an isolated pair of neutral Rb and Ta atoms, lowest electronic state found, relative to the separate atoms by scalar-relativistic Hartree-Fock (remark: not checked against measurements; lacks spin-orbit coupling, which matters here) → interaction energy (1.1 Å apart) 152.8 eV, interaction energy (1.2 Å apart) 102.7 eV, interaction energy (1.3 Å apart) 69.56 eV, interaction energy (1.4 Å apart) 47.84 eV, interaction energy (1.5 Å apart) 33.27 eV, interaction energy (1.6 Å apart) 23.33 eV
an isolated pair of neutral Ge and Os atoms, lowest electronic state found, relative to the separate atoms by scalar-relativistic Hartree-Fock (remark: not checked against measurements; lacks spin-orbit coupling, which matters here) → interaction energy (1 Å apart) 186.7 eV, interaction energy (1.1 Å apart) 119.0 eV, interaction energy (1.2 Å apart) 76.74 eV, interaction energy (1.3 Å apart) 49.43 eV, interaction energy (1.4 Å apart) 31.64 eV, interaction energy (1.5 Å apart) 19.78 eV
an isolated pair of neutral Ni and Y atoms, lowest electronic state found, relative to the separate atoms by scalar-relativistic MP2 (remark: not checked against measurements) → interaction energy (0.35 Å apart) 4792.4 eV, interaction energy (0.4 Å apart) 3341.0 eV, interaction energy (0.45 Å apart) 2391.1 eV, interaction energy (0.5 Å apart) 1742.0 eV, interaction energy (0.6 Å apart) 983.1 eV, interaction energy (0.7 Å apart) 538.6 eV
an isolated pair of neutral Cr and Ta atoms, lowest electronic state found, relative to the separate atoms by scalar-relativistic ωB97M-V (remark: not checked against measurements; lacks spin-orbit coupling, which matters here) → interaction energy (1.6 Å apart) 3.035 eV, interaction energy (1.8 Å apart) 0.211 eV, interaction energy (2 Å apart) -0.469 eV
an isolated pair of neutral Cr and La atoms, lowest electronic state found, relative to the separate atoms by scalar-relativistic Hartree-Fock (remark: not checked against measurements) → interaction energy (0.7 Å apart) 648.6 eV, interaction energy (0.8 Å apart) 403.9 eV, interaction energy (0.9 Å apart) 251.5 eV, interaction energy (1 Å apart) 157.4 eV, interaction energy (1.1 Å apart) 101.7 eV, interaction energy (1.2 Å apart) 67.83 eV
isolated neutral B–N atom pair, pair energy minus the sum of the isolated-atom energies, lowest state found by scalar-relativistic PBE0 (remark: not checked against measurements) → interaction energy (0.25 Å apart) 565.6 eV, interaction energy (0.3 Å apart) 376.6 eV, interaction energy (0.35 Å apart) 262.7 eV, interaction energy (0.4 Å apart) 190.9 eV, interaction energy (0.45 Å apart) 143.6 eV, interaction energy (0.5 Å apart) 110.7 eV
isolated neutral S–Tc atom pair, pair energy minus the sum of the isolated-atom energies, lowest state found by scalar-relativistic MP2 (remark: not checked against measurements) → interaction energy (1.3 Å apart) 23.10 eV, interaction energy (1.4 Å apart) 12.53 eV, interaction energy (1.5 Å apart) 5.731 eV, interaction energy (1.6 Å apart) 1.507 eV, interaction energy (1.8 Å apart) -2.586 eV, interaction energy (2 Å apart) -3.931 eV
isolated neutral Cl–Ru atom pair, pair energy minus the sum of the isolated-atom energies, lowest state found by scalar-relativistic MP2 (remark: not checked against measurements) → interaction energy (0.35 Å apart) 3710.3 eV, interaction energy (0.4 Å apart) 2587.7 eV, interaction energy (0.45 Å apart) 1847.2 eV, interaction energy (0.5 Å apart) 1357.0 eV, interaction energy (0.6 Å apart) 779.9 eV, interaction energy (0.7 Å apart) 473.8 eV
isolated neutral Cl–Ar atom pair, pair energy minus the sum of the isolated-atom energies, lowest state found by scalar-relativistic Hartree-Fock (remark: not checked against measurements) → interaction energy (0.15 Å apart) 10772.8 eV, interaction energy (0.2 Å apart) 6189.5 eV, interaction energy (0.25 Å apart) 3936.6 eV, interaction energy (0.3 Å apart) 2731.2 eV, interaction energy (0.35 Å apart) 1903.6 eV, interaction energy (0.4 Å apart) 1350.9 eV
an isolated pair of neutral Ne and Lu atoms, lowest electronic state found, relative to the separate atoms by scalar-relativistic MP2 (remark: not checked against measurements) → interaction energy (0.25 Å apart) 6803.5 eV, interaction energy (0.3 Å apart) 4392.9 eV, interaction energy (0.35 Å apart) 2910.0 eV, interaction energy (0.4 Å apart) 1996.5 eV, interaction energy (0.45 Å apart) 1416.4 eV, interaction energy (0.5 Å apart) 1029.0 eV
isolated neutral Ar–Cr atom pair, pair energy minus the sum of the isolated-atom energies, lowest state found by scalar-relativistic ωB97M-V (remark: not checked against measurements) → interaction energy (1.1 Å apart) 51.76 eV, interaction energy (1.2 Å apart) 35.26 eV, interaction energy (1.3 Å apart) 24.18 eV, interaction energy (1.4 Å apart) 16.54 eV, interaction energy (1.5 Å apart) 11.26 eV, interaction energy (1.6 Å apart) 7.638 eV
an isolated pair of neutral Li and Sc atoms, lowest electronic state found, relative to the separate atoms by scalar-relativistic r2SCAN (remark: not checked against measurements) → interaction energy (2.2 Å apart) -0.313 eV, interaction energy (2.4 Å apart) -0.527 eV